Relaxed structures from a DFT study of an O vacancy near the interface of HfO2 on Ge(001)

They can include metastable forms and reference structures, such as a clean host or a free molecule. Learned potentials proposed many of the starting structures, and made any amorphous part.

A periodic cell (Ge88H4Hf37O85, charge +1, net moment 1 μB), relaxed in r2SCAN:
214
Lattice="11.3521 0 0 0 11.3521 0 -0.0988 -0.4446 27.7928" pbc="T T T"
Ge 5.87 8.037 0.349
Ge 11.109 8.912 0.404
Ge 0.438 2.517 0.485
Ge 8.316 5.558 0.527
Ge 2.706 0.113 0.645
Ge 5.209 3.307 0.642
Ge 8.77 0.102 0.652
Ge 3.406 5.076 0.666
Ge 7.105 9.872 1.649
Ge 9.921 7.113 1.651
Ge 4.289 1.446 1.923
Ge 1.549 4.156 1.929
Ge 4.278 6.984 1.918
Ge 7.027 4.165 2.032
Ge 1.325 9.967 1.977
Ge 10.142 1.483 2.056
Ge -0.003 5.651 3.134
Ge 8.51 8.469 3.188
Ge 5.71 11.262 3.188
Ge 2.809 8.462 3.253
Ge 2.839 2.728 3.435
Ge 8.552 2.804 3.373
Ge 5.714 5.674 3.437
Ge 0.025 -0.03 3.509
Ge 7.124 1.296 4.694
Ge 9.977 4.288 4.718
Ge 1.401 7.01 4.661
Ge 9.885 9.841 4.743
Ge 4.271 9.889 4.673
Ge 4.269 4.194 4.781
Ge 7.145 7.111 4.763
Ge 1.456 1.368 4.896
Ge 5.707 2.735 6.126
Ge 2.811 5.612 6.13
Ge -0.018 8.405 6.112
Ge 5.668 8.481 6.147
Ge 2.883 -0.098 6.202
Ge 8.492 -0.09 6.165
Ge -0.012 2.82 6.192
Ge 8.535 5.659 6.162
Ge 7.109 4.181 7.544
Ge 4.228 7.03 7.548
Ge 1.405 9.815 7.55
Ge 4.305 1.345 7.603
Ge 9.91 1.353 7.574
Ge 1.432 4.219 7.608
Ge 9.946 7.038 7.617
Ge 7.09 9.868 7.606
Ge 5.633 5.572 8.945
Ge -0.03 -0.121 8.953
Ge 5.693 -0.084 9.033
Ge 2.856 2.768 8.995
Ge 8.509 2.782 8.996
Ge -0.001 5.606 9.026
Ge 2.789 8.399 8.992
Ge 8.519 8.46 9.03
Ge 1.397 1.31 10.332
Ge 7.115 1.356 10.43
Ge 9.96 4.164 10.437
Ge 7.061 6.99 10.351
Ge 4.222 9.822 10.376
Ge 4.248 4.197 10.462
Ge 1.365 7.029 10.48
Ge 9.949 9.873 10.499
Ge 2.789 -0.102 11.746
Ge 0.017 2.664 11.817
Ge 8.515 5.631 11.775
Ge 5.606 8.358 11.763
Ge 8.555 0.002 11.89
Ge 5.684 2.739 11.851
Ge 2.726 5.552 11.873
Ge -0.018 8.435 11.977
Ge 7.027 9.883 13.084
Ge 4.152 1.331 13.177
Ge 7.288 4.049 13.198
Ge 4.168 6.952 13.245
Ge 1.312 4.124 13.307
Ge 1.475 9.898 13.328
Ge 10.025 1.326 13.42
Ge 9.886 6.968 13.368
Ge 5.864 5.601 14.317
Ge 5.467 -0.23 14.457
Ge 8.159 8.321 14.546
Ge 10.815 5.069 14.559
Ge 3.148 8.701 14.649
Ge 2.606 2.516 14.668
Ge 9.142 3.248 14.688
O 6.723 7.19 14.738
Ge 0.244 0.049 14.866
O 4.356 9.949 15.291
O 1.46 1.305 15.529
H 6.269 0.444 15.593
H 11.274 5.353 15.975
O 5.803 5.174 16.053
O 3.466 2.818 16.16
O 2.526 8.439 16.259
O 7.952 8.761 16.277
O 10.861 10.762 16.308
O 8.791 2.957 16.443
O 2.947 5.62 16.4
O 8.408 5.897 16.718
Hf 6.513 7.087 16.869
O 11.278 7.901 17.064
O 4.251 0.5 17.336
O 4.889 8.014 17.273
O 7.994 0.48 17.456
O 5.744 2.996 17.512
Hf 7.463 4.147 17.478
Hf 1.773 6.889 17.457
Hf 2.357 1.314 17.637
Hf 3.927 4.385 17.564
Hf 3.94 9.764 17.593
O 2.018 10.635 17.572
Hf 6.123 1.062 17.926
O 0.191 5.654 17.983
Hf 0.182 9.717 18.011
O 2.144 3.321 18.14
Hf 8.108 9.808 18.117
Hf 9.761 6.731 18.221
O 6.047 10.246 18.221
Hf 9.665 1.572 18.418
O 5.761 5.577 18.406
O 0.442 1.214 18.541
O 7.553 7.669 18.557
O 9.808 10.907 18.748
O 2.733 5.666 18.94
O 1.84 8.331 18.912
O 9.798 8.631 18.916
O 7.994 2.681 19.02
O 10.407 3.465 19.008
O 8.25 5.213 19.01
Hf 0.851 4.268 19.315
O 3.925 9.885 19.633
O 2.822 1.107 19.721
O 5.711 0.958 19.855
O 4.19 3.765 19.891
Hf 6.734 6.377 19.932
O 0.488 10.202 20.074
O 7.73 10.167 20.1
O 10.149 6.127 20.212
Hf 8.99 3.969 20.489
O 5.898 8.134 20.517
Hf 0.943 0.861 20.592
O 10.064 1.314 20.565
Hf 5.759 10.276 20.579
Hf 4.335 2.052 20.836
O 1.254 2.869 20.841
Hf 2.363 9.099 20.755
Hf 3.351 5.425 20.89
Hf 9.598 10.365 20.861
O 1.184 5.438 21.077
O 3.303 7.356 21.347
O 7.753 5.39 21.398
O 5.325 5.796 21.55
O 10.415 3.781 21.902
Hf 10.916 6.767 21.922
O 9.516 8.592 21.9
O 1.981 10.85 21.989
O 8.016 2.956 22.094
O 4.103 9.522 22.107
O 5.389 0.313 22.234
O 0.876 8.315 22.177
O 8.33 0.138 22.277
Hf 5.156 7.816 22.299
O 10.847 -0.148 22.365
O 5.283 3.091 22.424
O 3.179 1.761 22.483
Hf 0.975 3.831 22.643
O 2.987 4.448 22.625
O 6.735 9.281 22.612
Hf 9.7 1.789 22.699
Hf 6.7 4.391 22.791
O 9.4 6.451 23.237
Hf 3.604 -0.115 23.289
O 0.393 1.992 23.41
Hf 0.565 9.899 23.456
O 0.353 5.58 23.606
Hf 8.36 8.238 23.632
Hf 6.887 -0.108 23.665
O 6.448 6.981 23.697
Hf 3.883 3.173 23.959
O 9.7 3.339 24.447
O 10.289 9.056 24.427
O 2.379 9.963 24.395
O 9.166 0.928 24.533
O 7.577 4.515 24.643
O 5.086 4.682 24.637
O 4.987 10.296 24.6
O 6.694 1.696 24.7
O 1.904 3.676 24.711
O 3.16 1.383 24.923
Hf 9.697 5.352 24.929
O 7.913 9.88 24.868
O 0.217 -0.126 25.149
O 2.718 7.363 25.084
Hf 1.159 1.687 25.279
Hf 1.641 5.705 25.359
Hf 6.447 6.069 25.472
O 8.33 6.897 25.454
Hf 8.291 2.474 25.599
Hf 3.74 9.032 25.6
Hf 9.666 10.637 25.589
O 11.212 5.824 26.156
O 5.289 7.73 26.394
O 11.217 2.491 26.639
O 8.683 4.17 26.895
O 2.751 5.124 26.889
H 0.34 8.143 26.87
O 8.525 0.654 26.952
H 5.576 2.492 27.009
O 3.321 9.893 27.282
O 1.592 0.897 27.546
O 6.774 6.091 27.626
O 9.864 9.83 27.561

A periodic cell (Ge88H4Hf37O85), relaxed in r2SCAN:
214
Lattice="11.3521 0 0 0 11.3521 0 -0.0988 -0.4446 27.7928" pbc="T T T"
Ge 5.891 8.063 0.337
Ge 11.131 8.949 0.389
Ge 0.476 2.543 0.486
Ge 8.34 5.585 0.52
Ge 2.732 0.131 0.641
Ge 5.246 3.336 0.631
Ge 8.792 0.145 0.655
Ge 3.444 5.097 0.655
Ge 9.952 7.146 1.637
Ge 7.134 9.901 1.646
Ge 4.321 1.471 1.912
Ge 1.594 4.18 1.926
Ge 4.302 7.01 1.914
Ge 7.058 4.188 2.03
Ge 1.346 9.992 1.977
Ge 10.176 1.519 2.062
Ge 0.012 5.658 3.113
Ge 2.82 8.475 3.249
Ge 8.532 8.486 3.178
Ge 5.729 11.278 3.179
Ge 2.865 2.74 3.431
Ge 8.576 2.824 3.379
Ge 5.733 5.692 3.433
Ge 0.042 -0.013 3.509
Ge 7.144 1.312 4.693
Ge 10.007 4.309 4.721
Ge 1.411 7.018 4.654
Ge 4.289 9.905 4.665
Ge 9.9 9.854 4.744
Ge 4.29 4.208 4.781
Ge 7.169 7.128 4.759
Ge 1.477 1.383 4.896
Ge 5.721 2.74 6.126
Ge 2.817 5.618 6.125
Ge -0.013 8.405 6.108
Ge 5.675 8.485 6.138
Ge 2.892 -0.097 6.197
Ge 8.5 -0.083 6.166
Ge -0.002 2.822 6.191
Ge 8.543 5.662 6.157
Ge 7.12 4.185 7.547
Ge 4.239 7.032 7.546
Ge 1.411 9.816 7.545
Ge 4.313 1.349 7.602
Ge 9.923 1.355 7.579
Ge 1.44 4.223 7.611
Ge 9.947 7.041 7.62
Ge 7.096 9.869 7.606
Ge 5.627 5.559 8.943
Ge 5.693 -0.087 9.033
Ge 11.317 -0.137 8.951
Ge 2.853 2.761 8.993
Ge 8.511 2.777 8.998
Ge -0.005 5.602 9.03
Ge 2.787 8.392 8.986
Ge 8.513 8.45 9.033
Ge 1.39 1.302 10.33
Ge 7.116 1.351 10.435
Ge 9.956 4.159 10.447
Ge 7.056 6.975 10.356
Ge 4.219 9.815 10.375
Ge 4.248 4.188 10.468
Ge 1.365 7.025 10.482
Ge 9.948 9.862 10.505
Ge 2.776 -0.116 11.742
Ge 0.005 2.649 11.822
Ge 8.502 5.612 11.792
Ge 5.591 8.339 11.759
Ge 8.544 -0.019 11.89
Ge 5.676 2.723 11.859
Ge 2.709 5.531 11.867
Ge -0.033 8.413 11.98
Ge 7.014 9.862 13.083
Ge 4.141 1.311 13.18
Ge 7.278 4.026 13.226
Ge 4.148 6.933 13.24
Ge 1.302 4.11 13.314
Ge 1.461 9.883 13.326
Ge 10.006 1.31 13.425
Ge 9.88 6.95 13.385
Ge 5.835 5.579 14.324
Ge 8.139 8.299 14.549
Ge 5.447 11.092 14.455
Ge 10.801 5.044 14.565
Ge 3.129 8.679 14.645
Ge 2.591 2.494 14.665
Ge 9.135 3.221 14.726
O 6.698 7.17 14.751
Ge 0.225 0.03 14.864
O 4.349 9.912 15.303
O 1.442 1.285 15.539
H 6.247 0.418 15.594
H 11.271 5.337 15.977
O 5.767 5.165 16.068
O 3.452 2.802 16.162
O 2.511 8.427 16.263
O 7.927 8.746 16.284
O 10.841 10.748 16.313
O 2.924 5.606 16.397
O 8.816 2.929 16.504
O 8.386 5.877 16.728
Hf 6.495 7.072 16.875
O 11.264 7.892 17.07
O 4.224 0.474 17.322
O 4.862 7.979 17.305
O 7.97 0.472 17.457
O 5.741 2.976 17.511
Hf 7.457 4.132 17.499
Hf 1.76 6.879 17.458
Hf 2.338 1.304 17.627
Hf 3.919 4.376 17.553
Hf 3.912 9.737 17.589
O 1.996 10.623 17.579
Hf 6.089 1.034 17.902
O 0.179 5.65 17.998
Hf 0.162 9.712 18.011
O 2.135 3.312 18.137
Hf 8.094 9.802 18.115
Hf 9.749 6.728 18.227
O 6.029 10.224 18.216
Hf 9.645 1.581 18.406
O 5.762 5.554 18.421
O 0.427 1.214 18.538
O 7.543 7.659 18.562
O 9.788 10.913 18.75
O 2.728 5.658 18.935
O 1.832 8.322 18.916
O 9.782 8.632 18.913
O 7.991 2.683 19.049
O 10.403 3.463 19.019
O 8.249 5.21 19.022
Hf 0.849 4.258 19.316
O 3.911 9.88 19.633
O 2.812 1.103 19.715
O 5.694 0.947 19.837
O 4.18 3.759 19.885
Hf 6.73 6.371 19.939
O 0.473 10.197 20.076
O 7.715 10.16 20.099
O 10.14 6.14 20.22
Hf 8.988 3.968 20.5
O 5.889 8.129 20.52
Hf 0.93 0.858 20.585
O 10.063 1.315 20.571
Hf 5.745 10.27 20.574
Hf 4.328 2.046 20.826
O 1.25 2.863 20.845
Hf 2.353 9.096 20.755
Hf 3.348 5.424 20.883
Hf 9.583 10.374 20.863
O 1.181 5.436 21.073
O 3.297 7.354 21.347
O 7.75 5.391 21.409
O 5.319 5.794 21.55
O 10.417 3.783 21.909
Hf 10.916 6.767 21.928
O 9.511 8.596 21.903
O 1.975 10.85 21.986
O 8.018 2.958 22.107
O 4.096 9.519 22.108
O 5.385 0.311 22.223
O 0.872 8.317 22.185
O 8.325 0.139 22.269
Hf 5.151 7.813 22.303
O 10.842 -0.145 22.369
O 5.284 3.088 22.411
O 3.177 1.761 22.478
Hf 0.979 3.83 22.646
O 2.99 4.443 22.615
O 6.728 9.281 22.614
Hf 9.705 1.794 22.702
Hf 6.693 4.393 22.798
O 9.407 6.454 23.248
Hf 3.6 -0.113 23.284
O 0.394 1.998 23.419
Hf 0.561 9.906 23.46
O 0.363 5.579 23.604
Hf 8.359 8.241 23.634
Hf 6.885 -0.102 23.66
O 6.457 6.974 23.687
Hf 3.89 3.169 23.952
O 10.284 9.067 24.43
O 2.375 9.974 24.398
O 9.143 0.937 24.523
O 9.703 3.345 24.453
O 7.574 4.513 24.65
O 5.089 4.687 24.616
O 4.987 10.304 24.593
O 6.677 1.706 24.69
O 1.919 3.679 24.708
O 3.174 1.385 24.917
Hf 9.7 5.353 24.946
O 7.907 9.888 24.866
O 0.209 -0.111 25.147
O 2.731 7.369 25.062
Hf 1.172 1.69 25.289
Hf 1.655 5.712 25.356
Hf 6.446 6.075 25.473
O 8.327 6.905 25.452
Hf 8.276 2.489 25.594
Hf 3.746 9.038 25.596
Hf 9.659 10.653 25.587
O 11.225 5.84 26.153
O 5.298 7.739 26.373
O 11.255 2.524 26.639
O 8.533 0.694 26.946
O 8.708 4.197 26.88
O 2.777 5.144 26.876
H 0.381 8.198 26.857
H 5.619 2.526 26.996
O 3.338 9.901 27.277
O 1.613 0.907 27.529
O 6.783 6.102 27.617
O 9.88 9.871 27.55

A periodic cell (Ge88H4Hf37O85, charge +2), relaxed in r2SCAN:
214
Lattice="11.3521 0 0 0 11.3521 0 -0.0988 -0.4446 27.7928" pbc="T T T"
Ge 5.847 8.014 0.36
Ge 11.085 8.875 0.417
Ge 0.4 2.491 0.484
Ge 8.289 5.53 0.537
Ge 2.68 0.093 0.648
Ge 8.745 0.059 0.651
Ge 5.171 3.277 0.652
Ge 3.368 5.055 0.676
Ge 9.89 7.079 1.666
Ge 7.074 9.842 1.653
Ge 4.256 1.419 1.933
Ge 1.504 4.134 1.93
Ge 4.253 6.958 1.922
Ge 10.108 1.446 2.05
Ge 6.993 4.142 2.035
Ge 1.303 9.943 1.977
Ge 11.333 5.644 3.157
Ge 8.488 8.452 3.2
Ge 5.689 11.246 3.198
Ge 2.797 8.448 3.255
Ge 2.813 2.717 3.439
Ge 8.527 2.783 3.366
Ge 5.692 5.656 3.443
Ge 0.008 -0.048 3.509
Ge 7.104 1.282 4.695
Ge 9.945 4.264 4.715
Ge 1.391 7.002 4.668
Ge 9.87 9.828 4.744
Ge 4.251 9.872 4.681
Ge 4.248 4.18 4.782
Ge 7.122 7.094 4.766
Ge 1.435 1.354 4.894
Ge 5.694 2.73 6.128
Ge 2.804 5.605 6.134
Ge 11.329 8.406 6.117
Ge 2.874 -0.098 6.207
Ge 8.483 -0.097 6.164
Ge -0.021 2.818 6.192
Ge 8.528 5.657 6.167
Ge 5.66 8.478 6.156
Ge 7.098 4.178 7.542
Ge 4.299 1.341 7.604
Ge 9.898 1.351 7.57
Ge 1.424 4.217 7.606
Ge 4.218 7.027 7.55
Ge 9.944 7.035 7.615
Ge 1.399 9.816 7.553
Ge 7.084 9.867 7.606
Ge 5.64 5.584 8.947
Ge -0.024 -0.103 8.955
Ge 5.693 -0.08 9.033
Ge 2.859 2.775 8.995
Ge 8.507 2.788 8.995
Ge 0.001 5.611 9.024
Ge 2.791 8.407 8.997
Ge 8.525 8.47 9.026
Ge 1.405 1.319 10.334
Ge 7.067 7.005 10.346
Ge 7.114 1.361 10.425
Ge 9.964 4.169 10.428
Ge 4.227 9.829 10.377
Ge 4.249 4.206 10.456
Ge 1.366 7.033 10.479
Ge 9.949 9.882 10.492
Ge 2.801 -0.088 11.748
Ge 0.029 2.68 11.813
Ge 5.691 2.755 11.844
Ge 8.527 5.649 11.761
Ge 5.621 8.376 11.767
Ge 8.568 0.021 11.89
Ge 2.743 5.572 11.877
Ge -0.004 8.457 11.974
Ge 7.04 9.902 13.084
Ge 4.162 1.349 13.173
Ge 7.297 4.071 13.174
Ge 4.186 6.97 13.249
Ge 1.323 4.138 13.302
Ge 1.488 9.913 13.329
Ge 10.042 1.344 13.416
Ge 9.892 6.986 13.353
Ge 5.888 5.621 14.31
Ge 5.485 -0.202 14.458
Ge 8.178 8.341 14.543
Ge 10.827 5.093 14.554
Ge 2.62 2.537 14.67
Ge 9.148 3.274 14.655
O 6.746 7.208 14.725
Ge 3.167 8.721 14.653
Ge 0.262 0.067 14.867
O 4.364 9.981 15.279
O 1.477 1.324 15.518
H 6.288 0.47 15.591
O 5.832 5.184 16.039
H 11.279 5.37 15.974
O 3.482 2.833 16.156
O 2.539 8.45 16.254
O 7.976 8.774 16.27
O 10.879 10.774 16.302
O 8.772 2.983 16.392
O 2.966 5.632 16.401
O 8.426 5.914 16.71
Hf 6.531 7.099 16.863
O -0.061 7.909 17.058
O 4.915 8.046 17.241
O 4.275 0.522 17.348
O 8.015 0.488 17.455
O 5.748 3.014 17.513
Hf 7.469 4.159 17.462
Hf 1.785 6.897 17.455
Hf 2.374 1.322 17.646
Hf 3.935 4.394 17.572
Hf 3.964 9.788 17.597
O 2.036 10.646 17.565
Hf 6.152 1.086 17.945
O 0.202 5.657 17.97
Hf 0.201 9.721 18.01
O 2.153 3.329 18.14
Hf 8.121 9.815 18.117
Hf 9.772 6.736 18.216
O 6.064 10.265 18.225
Hf 9.684 1.566 18.43
O 5.763 5.597 18.393
O 0.457 1.216 18.543
O 7.561 7.679 18.552
O 9.825 10.903 18.744
O 2.737 5.673 18.944
O 1.848 8.339 18.908
O 9.813 8.631 18.921
O 7.998 2.681 18.997
O 10.413 3.467 19
O 8.253 5.218 19
Hf 0.855 4.277 19.312
O 3.938 9.89 19.633
O 2.832 1.111 19.726
O 5.726 0.968 19.869
O 4.198 3.77 19.897
Hf 6.739 6.383 19.925
O 0.502 10.207 20.073
O 7.744 10.174 20.1
O 10.16 6.116 20.204
Hf 8.994 3.973 20.479
O 5.906 8.139 20.514
Hf 0.954 0.864 20.599
O 10.066 1.312 20.561
Hf 5.773 10.282 20.583
Hf 4.342 2.056 20.844
O 1.259 2.874 20.838
Hf 2.372 9.103 20.754
Hf 3.355 5.426 20.895
Hf 9.612 10.357 20.858
O 1.187 5.44 21.08
O 3.309 7.359 21.346
O 7.756 5.39 21.389
O 5.332 5.799 21.55
O 10.414 3.779 21.898
Hf 10.918 6.768 21.915
O 9.52 8.588 21.897
O 1.986 10.85 21.993
O 8.016 2.955 22.082
O 4.108 9.525 22.105
O 5.393 0.314 22.243
O 0.88 8.314 22.17
O 8.334 0.138 22.284
Hf 5.16 7.819 22.295
O 10.85 -0.152 22.363
O 5.282 3.094 22.436
O 3.181 1.762 22.488
Hf 0.973 3.832 22.639
O 2.986 4.454 22.634
O 6.741 9.284 22.607
Hf 9.696 1.783 22.697
Hf 6.708 4.388 22.784
O 9.395 6.45 23.226
Hf 3.607 -0.116 23.293
O 0.394 1.986 23.401
Hf 0.568 9.893 23.453
O 0.345 5.58 23.607
Hf 8.361 8.237 23.63
Hf 6.889 -0.114 23.668
O 6.441 6.991 23.709
Hf 3.879 3.175 23.966
O 9.7 3.333 24.442
O 10.293 9.047 24.425
O 2.382 9.953 24.392
O 9.183 0.918 24.543
O 7.583 4.518 24.637
O 4.987 10.289 24.606
O 6.707 1.69 24.708
O 1.892 3.673 24.712
O 5.084 4.676 24.657
O 3.146 1.38 24.928
Hf 9.695 5.352 24.91
O 7.917 9.873 24.869
O 2.709 7.356 25.104
O 0.224 -0.138 25.153
Hf 1.147 1.684 25.27
Hf 1.63 5.698 25.36
Hf 6.448 6.064 25.47
O 8.334 6.889 25.456
Hf 8.303 2.462 25.603
Hf 3.734 9.028 25.602
Hf 9.671 10.621 25.591
O 11.201 5.809 26.157
O 5.282 7.725 26.414
O 11.182 2.46 26.64
O 8.654 4.138 26.915
O 2.729 5.105 26.9
H 0.296 8.089 26.881
O 8.516 0.613 26.959
H 5.537 2.455 27.022
O 3.305 9.886 27.286
O 1.571 0.887 27.564
O 6.765 6.084 27.637
O 9.843 9.786 27.574

A periodic cell (Ge88H4Hf37O85, charge +2), relaxed in HSE06:
214
Lattice="11.3521 0 0 0 11.3521 0 -0.0988 -0.4446 27.7928" pbc="T T T"
Ge 5.854 8.01 0.364
Ge 11.085 8.859 0.434
Ge 0.405 2.48 0.495
Ge 8.278 5.526 0.535
Ge 8.76 0.034 0.653
Ge 2.677 0.087 0.656
Ge 5.158 3.274 0.667
Ge 3.358 5.051 0.691
Ge 9.884 7.065 1.676
Ge 7.079 9.834 1.662
Ge 4.251 1.411 1.945
Ge 1.501 4.122 1.947
Ge 4.258 6.953 1.926
Ge 6.989 4.139 2.039
Ge 1.304 9.934 1.986
Ge 10.111 1.434 2.056
Ge 11.329 5.635 3.163
Ge 8.487 8.442 3.207
Ge 5.693 11.24 3.201
Ge 2.801 8.441 3.258
Ge 8.528 2.777 3.363
Ge 5.691 5.651 3.448
Ge 0.012 -0.056 3.518
Ge 2.813 2.707 3.451
Ge 7.106 1.277 4.694
Ge 9.944 4.257 4.717
Ge 1.392 6.995 4.668
Ge 9.871 9.819 4.746
Ge 4.254 9.866 4.682
Ge 4.25 4.174 4.786
Ge 7.121 7.088 4.772
Ge 1.435 1.346 4.905
Ge 5.697 2.724 6.127
Ge 2.804 5.601 6.133
Ge -0.02 8.399 6.116
Ge -0.022 2.814 6.194
Ge 8.529 5.65 6.17
Ge 5.66 8.474 6.158
Ge 2.879 11.247 6.211
Ge 8.485 11.252 6.162
Ge 7.099 4.172 7.541
Ge 4.218 7.024 7.548
Ge 4.302 1.337 7.604
Ge 9.898 1.346 7.569
Ge 1.425 4.212 7.603
Ge 9.947 7.031 7.615
Ge 1.401 9.808 7.553
Ge 7.086 9.866 7.603
Ge 5.64 5.581 8.941
Ge -0.021 -0.107 8.95
Ge 5.696 -0.084 9.032
Ge 2.859 2.772 8.991
Ge 8.509 2.785 8.994
Ge 0.007 5.607 9.022
Ge 2.793 8.403 8.998
Ge 8.528 8.47 9.019
Ge 1.408 1.314 10.329
Ge 7.067 7.006 10.332
Ge 7.116 1.357 10.422
Ge 4.247 4.205 10.448
Ge 9.97 4.166 10.423
Ge 4.23 9.827 10.376
Ge 1.371 7.028 10.479
Ge 9.952 9.88 10.486
Ge 2.804 -0.091 11.746
Ge 8.534 5.658 11.74
Ge 0.031 2.675 11.807
Ge 5.687 2.753 11.829
Ge 5.625 8.372 11.761
Ge 8.574 0.021 11.884
Ge 2.749 5.568 11.88
Ge 0 8.456 11.965
Ge 7.296 4.079 13.133
Ge 7.043 9.901 13.073
Ge 4.164 1.353 13.168
Ge 4.194 6.97 13.249
Ge 1.325 4.13 13.296
Ge 9.893 6.991 13.339
Ge 1.488 9.909 13.323
Ge 10.044 1.342 13.411
Ge 5.91 5.627 14.298
Ge 5.484 -0.206 14.444
Ge 10.816 5.087 14.531
Ge 8.186 8.347 14.537
Ge 9.124 3.279 14.617
Ge 2.615 2.528 14.671
O 6.767 7.208 14.71
Ge 3.166 8.716 14.652
Ge 0.266 0.061 14.864
O 4.353 9.988 15.253
O 1.477 1.313 15.507
H 6.296 0.454 15.578
O 5.867 5.185 16.018
H 11.264 5.359 15.954
O 3.459 2.828 16.161
O 8.709 3.004 16.333
O 2.553 8.44 16.255
O 7.99 8.78 16.259
O 10.901 10.744 16.288
O 2.976 5.627 16.414
O 8.438 5.925 16.712
Hf 6.549 7.102 16.847
O -0.048 7.892 17.055
O 4.946 8.073 17.205
O 4.283 0.525 17.343
O 8.023 0.491 17.474
O 5.74 3.02 17.517
Hf 7.459 4.167 17.452
Hf 1.786 6.89 17.456
Hf 2.374 1.314 17.648
Hf 3.926 4.381 17.584
Hf 3.979 9.797 17.577
O 2.046 10.641 17.568
Hf 6.158 1.094 17.948
O 0.207 5.641 17.963
Hf 0.208 9.707 18.01
Hf 8.13 9.811 18.122
O 2.16 3.319 18.154
Hf 9.782 6.724 18.203
O 6.071 10.279 18.237
O 5.77 5.606 18.374
O 0.459 1.214 18.547
Hf 9.685 1.555 18.466
O 7.561 7.686 18.544
O 9.835 10.89 18.749
O 1.829 8.325 18.914
O 9.815 8.622 18.893
O 8 2.694 18.986
O 10.412 3.46 19.002
O 8.254 5.226 18.993
O 2.731 5.664 18.952
Hf 0.855 4.271 19.316
O 3.94 9.869 19.61
O 2.836 1.108 19.728
O 5.718 0.974 19.865
O 4.2 3.777 19.907
Hf 6.741 6.387 19.911
O 0.509 10.206 20.07
O 7.751 10.186 20.104
O 10.168 6.107 20.202
Hf 8.995 3.987 20.475
O 5.924 8.144 20.513
Hf 0.962 0.857 20.598
O 10.056 1.302 20.561
Hf 5.767 10.283 20.557
Hf 2.378 9.099 20.744
Hf 4.343 2.061 20.85
O 1.255 2.868 20.843
Hf 3.355 5.43 20.899
Hf 9.614 10.369 20.87
O 1.189 5.432 21.084
O 7.749 5.394 21.378
O 3.315 7.361 21.361
O 5.335 5.808 21.539
O 10.414 3.772 21.895
Hf 10.919 6.776 21.91
O 9.538 8.598 21.902
O 1.996 10.84 21.987
O 8.021 2.967 22.073
O 4.13 9.534 22.075
O 5.401 0.31 22.238
O 0.888 8.314 22.163
O 8.351 0.143 22.313
Hf 5.171 7.824 22.285
O 10.872 -0.138 22.352
O 5.284 3.092 22.444
O 3.19 1.753 22.489
Hf 0.969 3.839 22.638
O 2.986 4.445 22.627
O 6.758 9.276 22.619
Hf 9.698 1.792 22.706
Hf 6.711 4.389 22.777
O 9.398 6.461 23.217
Hf 3.615 -0.127 23.284
O 0.394 1.999 23.41
Hf 0.578 9.894 23.441
O 0.344 5.586 23.608
Hf 8.37 8.242 23.636
Hf 6.881 -0.133 23.666
O 6.422 6.997 23.714
Hf 3.872 3.178 23.963
O 9.691 3.343 24.443
O 10.305 9.052 24.421
O 2.398 9.93 24.37
O 9.259 0.929 24.57
O 7.585 4.542 24.622
O 4.984 10.282 24.601
O 6.761 1.662 24.723
O 1.892 3.68 24.71
O 5.085 4.668 24.662
O 3.139 1.384 24.921
Hf 9.683 5.359 24.897
O 7.941 9.885 24.869
O 0.258 -0.154 25.152
O 2.691 7.356 25.156
Hf 1.144 1.684 25.267
Hf 1.613 5.696 25.381
O 8.329 6.9 25.441
Hf 6.447 6.063 25.465
Hf 8.339 2.437 25.623
Hf 3.728 9.024 25.614
Hf 9.696 10.616 25.595
O 11.18 5.807 26.154
O 5.283 7.731 26.429
O 11.184 2.441 26.654
O 8.634 4.131 26.919
O 2.695 5.081 26.92
H 0.302 8.055 26.906
O 8.532 0.59 26.969
H 5.513 2.447 27.036
O 3.3 9.896 27.286
O 1.569 0.88 27.589
O 6.775 6.094 27.635
O 9.855 9.767 27.582
